compound & system & functional & remark & result \\
\hline
Si(111), with one H on each top Si atom & etch step (*Si)2SiCl2 → the surface without it + SiCl2(g) (SiCl2 leaving; once the site has reacted with 1 HCl), 1.15 nm² cell & transition-state theory on r2SCAN+rVV10 & this method missed its lab check on barriers; the products lie above the transition state; the saddle may be that of another motion & log10 of the rate constant of the barrier-crossing step at 25 °C, with k in s⁻¹ -32.1; log10 of the rate constant of the barrier-crossing step at 250 °C, with k in s⁻¹ -11.7; log10 of the rate constant of the barrier-crossing step at 600 °C, with k in s⁻¹ -0.9 \\
hydroxylated α-cristobalite SiO$_{2}$(101) surface with a single-silanol density of 4.9 OH/nm² & etch step (*CH2)2(*O)SiF + HF(g) + HF(g) → (*CH2)(*O)SiF2 + *CH3 + HF(g) (HF breaking the Si-C back bond, with a second HF as the proton's relay; CH2 in place of two of the site's O neighbours), cell area 1.63 nm² & transition-state theory on r2SCAN+rVV10 & this method missed its lab check on barriers & log10(k/s⁻¹) from the adsorbed state at 25 °C -27.9; log10(k/s⁻¹) from the adsorbed state at 250 °C -10.7; log10(k/s⁻¹) from the adsorbed state at 600 °C -1.5 \\
Si0.5Ge0.5(100)-(2×1), with one H on each dimer atom & etch step (*Ge)(*GeH)(*Si)SiH + HF(g) + HF(g) → (*Ge)(*GeH)(*Si)SiF + HF(g) + H2(g) (HF replacing H, with a second HF as the proton's relay), at a site where one Si atom starts bonded to H at 1.49, Si at 2.36, Ge at 2.40, Ge at 2.45 Å, 1.22 nm² cell & transition-state theory on HSE06-D3(BJ)//r2SCAN+rVV10 & r2SCAN+rVV10 missed its lab check on barriers; one random arrangement of the alloy & log10(k/s⁻¹) from the adsorbed state at 25 °C -8.3; log10(k/s⁻¹) from the adsorbed state at 250 °C 0.1; log10(k/s⁻¹) from the adsorbed state at 600 °C 4.6 \\
fluorinated w-ZnO(10-10) (11.9 F/nm²) & ligand transfer F* + NbCl5 → Cl* + NbFCl4, which hands Cl to a top Zn atom (originally bonded to 4 F and 1 O), cell area 1.34 nm² & transition-state theory on HSE06-D3(BJ)//r2SCAN+rVV10 & r2SCAN+rVV10 missed its lab check on barriers; a higher saddle may lie on the way; a ligand has nearly transferred in the adsorbed state; a lower path may exist; much of the barrier may be the way back from a partly reacted state; the products lie above the transition state; the surface is metastable, as it has a lower form & log10(k/s⁻¹) from the adsorbed state at 150 °C 10.2; log10(k/s⁻¹) from the adsorbed state at 250 °C 10.7; log10(k/s⁻¹) from the adsorbed state at 350 °C 11.0 \\
β-phase Si$_{3}$N$_{4}$(0001) with mixed surface termination, 6.0 NH$_{2}$ plus 6.0 NH per nm² & etch step (*N)2(*NH)SiF + H2O(g) + H2O(g) → (*N)2SiF(OH)···*NH2 + H2O(g) (H2O adding across the Si-N back bond (to *NH), with a second H2O as the proton's relay), cell area 1.50 nm² & transition-state theory on RPBE//r2SCAN+rVV10 & r2SCAN+rVV10 missed its lab check on barriers; a lower path may exist & log10(k/s⁻¹) from the adsorbed state at 25 °C -24.3; log10(k/s⁻¹) from the adsorbed state at 250 °C -9.0 \\
Ru(0001) with a terrace Cl coverage of 4.0 nm⁻² & etch step *RuO2Cl + *Cl → RuO2Cl2(g) (the Ru is an adatom, and takes Cl from the terrace), cell area 1.01 nm² & transition-state theory on RPBE//r2SCAN+rVV10 & not checked against measurements; a higher saddle may lie on the way; the products lie above the transition state & log10 of the rate constant of the barrier-crossing step at 25 °C, with k in s⁻¹ 2.0; log10 of the rate constant of the barrier-crossing step at 250 °C, with k in s⁻¹ 6.7; log10 of the rate constant of the barrier-crossing step at 600 °C, with k in s⁻¹ 9.3 \\
hydroxylated α-Al$_{2}$O$_{3}$(0001) with 15.3 bridging OH/nm² & reaction O-H* + ZnEt2 → O-ZnEt* + C2H6 (first ligand exchange), surface supercell of 1.37 nm² & transition-state theory on HSE06-D3(BJ)//r2SCAN+rVV10 & r2SCAN+rVV10 missed its lab check on barriers & log10(k/s⁻¹) from the adsorbed state at 100 °C 3.9; log10(k/s⁻¹) from the adsorbed state at 200 °C 5.8; log10(k/s⁻¹) from the adsorbed state at 300 °C 7.0; log10(k/s⁻¹) from the adsorbed state at 400 °C 7.8 \\
otherwise H-covered Ge(001)-2×1, strained by −3.0% in its plane & reaction Cl* + H* → HCl(g) (recombinative desorption) with one atom from each of two neighbouring top atoms that aren't dimerised (GeH-Cl and GeH-H), 2.41 nm² cell & transition-state theory on rev-vdW-DF2//r2SCAN+rVV10 & r2SCAN+rVV10 missed its lab check on barriers; a lower path may exist & log10 of k in 1/s for the activated step at a temperature of 300 °C -0.4; log10 of k in 1/s for the activated step at a temperature of 400 °C 1.6; log10 of k in 1/s for the activated step at a temperature of 500 °C 3.1 \\